a 2-atom Pt cluster on bare TiC(100), lowest flat-lying form by r²SCAN+rVV10 => shortest Pt-Pt distance within the cluster 2.70 Å, shortest distance to a surface C atom 1.92 Å, net Bader charge on the cluster -0.74 e, net Hirshfeld spin moment on the cluster 0.0 μB, adhesion energy against the free cluster frozen in this shape (positive if bound) 7.56 eV